First-principles data

Compound & Symmetry & Case & Method & Surface energy [J/m2] \\
\hline
Li$_3$La$_2$V$_4$O$_{12}$(001) surface & Cmmm, #65 & - & r²SCAN & 1.00 \\
AsTe & P21/c & (100) surface & r2SCAN+rVV10 & 0.19 \\